Within DFT (r2SCAN), CsRbHg2Cd4Te7 [No. 35] is found to have a calculated least direct gap of 1.42 eV and a calculated band gap with spin-orbit coupling of 1.25 eV.